crystal  system  functional  remark  result
a bilayer of HfSSe (Se-Hf-S from the bottom) on SnS2 in AbC CaB stacking  sites lettered from the bottom, anions in capitals, strained to a common lattice  rev-vdW-DF2  not checked against measurements  potential step (top vacuum minus bottom vacuum) -56.6 mV
bilayer of GaSe-type GaInS2 (S-In-Ga-S from the bottom) on HfSe2 in AbC BccB stacking  sites lettered from the bottom, anions in capitals, strained to a common lattice  optB86b-vdW  not checked against measurements  potential step (top vacuum minus bottom vacuum) 289.8 mV; interlayer shear mode of rigid layers 11.4 cm-1; layer-breathing phonon frequency with the layers treated as rigid 28.0 cm-1
parallel bilayer of GaSe-type AlSe on GaSe midway between AbbA BccB and AbbA CaaC stacking  sites lettered from the bottom, anions in capitals, strained to a common lattice  rev-vdW-DF2  not checked against measurements  potential step (top vacuum minus bottom vacuum) 33.7 mV
HfSSe-on-HfSe2 bilayer with the HfSSe layer ordered Se-Hf-S upward, in the intermediate stacking midway between AbC AbC and AbC BcA  sites lettered from the bottom, anions in capitals, strained to a common lattice  HSE06-D3(BJ) on r²SCAN+rVV10 geometries  not checked against measurements  potential step (top vacuum minus bottom vacuum) 63.6 mV
2L GaSe in the parallel AbbA BccB structure  at -4% biaxial strain, sites lettered from the bottom, anions in capitals  optB86b-vdW  not checked against measurements  potential step (top vacuum minus bottom vacuum) -20.4 mV; interlayer shear mode of rigid layers 12.1 cm-1; layer-breathing phonon frequency with the layers treated as rigid 24.1 cm-1; change in average atomic-site electrostatic potential from the bottom layer to the top layer -20.3 mV
bilayer of GaSe-type Ga2SSe (Se-Ga-Ga-S from the bottom) on ZrS2 in AbC AccA stacking  sites lettered from the bottom, anions in capitals, strained to a common lattice  optB86b-vdW  not checked against measurements  potential step (top vacuum minus bottom vacuum) -155.5 mV; interlayer shear mode of rigid layers 17.1 cm-1; layer-breathing phonon frequency with the layers treated as rigid 34.9 cm-1
AbC BaC-stacked ZrSSe on SnS2, with ZrSSe ordered Se-Zr-S from the bottom  sites lettered from the bottom, anions in capitals, strained to a common lattice  HSE06-D3(BJ) on r²SCAN+rVV10 geometries  not checked against measurements  potential step (top vacuum minus bottom vacuum) 2.7 mV
antiparallel bilayer PbBr2 (CdI2 structure) in AbC AcB stacking  sites lettered from the bottom, anions in capitals  optB86b-vdW  not checked against measurements  potential step (top vacuum minus bottom vacuum) -22.9 mV; interlayer shear mode of rigid layers 13.2 cm-1; layer-breathing phonon frequency with the layers treated as rigid 22.3 cm-1; change in average atomic-site electrostatic potential from the bottom layer to the top layer -25.1 mV
bilayer of GaSe-type Ga2SSe (S-Ga-Ga-Se from the bottom) on GaSe in AbbA BccB stacking  sites lettered from the bottom, anions in capitals, strained to a common lattice  rev-vdW-DF2  not checked against measurements  potential step (top vacuum minus bottom vacuum) 221.1 mV; interlayer shear mode of rigid layers 14.4 cm-1; layer-breathing phonon frequency with the layers treated as rigid 25.7 cm-1
GaSe-supported HfSSe layer (S-Hf-Se bottom to top) in AbbA AcB registry  sites lettered from the bottom, anions in capitals, strained to a common lattice  HSE06-D3(BJ) on r²SCAN+rVV10 geometries  not checked against measurements  potential step (top vacuum minus bottom vacuum) -106.0 mV
antiparallel-stacked heterobilayer of CdCl2 atop GaSe with the stacking sequence AbbA CbA  sites lettered from the bottom, anions in capitals, strained to a common lattice  rev-vdW-DF2  not checked against measurements  potential step (top vacuum minus bottom vacuum) 48.5 mV; interlayer shear mode of rigid layers 14.9 cm-1; layer-breathing phonon frequency with the layers treated as rigid 27.7 cm-1
vertically stacked bilayer of PtSSe over PtSe2 (PtSSe ordered S-Pt-Se from below) in AbC AbC stacking  sites lettered from the bottom, anions in capitals, strained to a common lattice  HSE06-D3(BJ) on r²SCAN+rVV10 geometries  not checked against measurements  potential step (top vacuum minus bottom vacuum) 581.1 mV